DFT results

According to DFT (r2SCAN), Pb_Ga in GaAl₂B₂As₅ (#160) (1 in 4) (remark: doubtful: the moment doesn't fit the electron count, so bands are partly filled on this k-mesh) has a calculated HOMO-LUMO energy gap ΔE_HL of 0.000 eV.
At the hybrid DFT (HSE06) level, Cd2SnGeAs4 (C2) shows a calculated bandgap of 0.4 eV.
According to PBEsol+DMFT, Ba₂SrFe₂PbO₉ (#164) has a highest long-lived on-site d-electron moment in the paramagnetic (PM) phase of 3.793 μ_B and a max. d-shell μ_inst of 3.949 μ_B.
At the mBEEF level, a (0001) slab of YZr₃ (#194) (10.4 Å film) shows an electron work function of 3.7 eV.
At the hybrid DFT (HSE06) level, ScNi₃Ga₂ (#194) (remark: doubtful: it includes the strain energy of another functional's geometry) shows a formation energy from the elements of -0.6 eV atom⁻¹.
According to r2SCAN+rVV10, a (110) slab of ZnO (#108) (4.5 Å film) (remark: doubtful: it includes the strain energy of another functional's geometry) has a specific surface energy of 1.3 J/m2.
According to DFT (r2SCAN), Au_Al (site 1 of 2) in SrAl₄O₇ (#15) (1 in 8) has a substitution energy of 9.6 eV.
At the hybrid DFT (HSE06) level, the (11-20) surface of Lu2Te3 (R-3) (3.7 Å film) shows a specific surface energy of 0.6 J/m2.
At the DFT-PBEsol level, BaZnPb (Cmcm) shows a unit-cell edge length a of 4.772 angstrom, a lattice constant b of 8.262 angstrom, a lattice parameter c of 9.650 angstrom, a crystal density of 7.157 g/cc, an avg. NN distance r_NN of 3.055 angstrom and a mean interatomic distance between zinc and its 3 nearest neighbouring atoms of 2.754 angstrom.
According to HSE12, the (100) surface of ScNiSn (Pnma) (13.2 Å film) (remark: doubtful: it includes the strain energy of another functional's geometry) has a specific surface energy of 1.7 J/m2.
According to HISS+SOC, a sheet of Hf3ZrSe6Te2 (Cm) (2 layers) has a calculated bandgap of 0.6 eV.
At the HISS level, Au_Hg in cinnabar-type HgO (1 in 12) shows a calculated HOMO-LUMO energy gap ΔE_HL of 1.941 eV, a cell spin magnetic moment of 1 μ_B and a maximum atom-resolved spin moment of 0.460 μ_B.
According to DFT-PBEsol, the (010) surface of TiSn2 (Fddd) (7.3 Å film) has a mean density of states in a window of roughly ±0.2 eV centred on E_F of 0.766 states/eV per atom.
At the DFT-PBEsol level, Li substituting for Au in Zr3Au2Al (Fd-3m) (1 in 8) (remark: doubtful) shows a substitution energy of 1.3 eV.
According to DFT (r2SCAN), a (100) film of Sr2NiO3Cl (about 8 Å thick, with Mn for the outermost Ni) has a maximum atom-resolved spin moment of 3.171 μ_B.
According to HISS, a (010) slab of Cu₂V₂O₇ (#43) (10.2 Å film) (remark: not the ground state) has an ionization potential (IP) of 8.5 eV.
At the PBEsol+DMFT level, a (0001) slab of Ni₃AuSb₈ (#148) (7.3 Å film) shows a calculated bandgap of 0.0 eV.
According to hybrid DFT (HSE06), Cs₂SnHgBr₆ (#148) (remark: doubtful) has an electron band mass of 0.21 m_0.
At the r2SCAN+rVV10 level, Se_Br in KHBr₂ (#140) (1 in 16) shows a cell spin magnetic moment of 1 μ_B and a maximum atom-resolved spin moment of 0.140 μ_B.
At the DFT (r2SCAN) level, ScZnSn (#62) shows a unit-cell edge length a of 6.796 angstrom, a lattice constant b of 4.298 angstrom, a lattice parameter c of 8.278 angstrom, a crystal density of 6.292 g/cc, an avg. NN distance r_NN of 2.771 angstrom and a smallest interatomic separation of 2.640 angstrom.
At the HISS level, BaIrAl₂In₂ (#26) shows a mean density of states in a window of roughly ±0.4 eV centred on E_F of 0.223 states/eV per atom and a mixing energy relative to BaIrIn₄ and BaIrAl₄ in the Pmma structure of 72.81 meV atom⁻¹.
According to hybrid DFT (HSE06), FeHgO (#12) has a net magnetic moment μ of 1.3 μB per atom.
At the DFT (r2SCAN) level, a (110) slab of PtPdTe₄ (#12) (7.9 Å film) shows a specific surface energy of 0.7 J/m2.
At the DFT (LDA) level, ZrTi₂Fe₂Cu (#107) shows a formation energy from the elements of -0.3 eV atom⁻¹.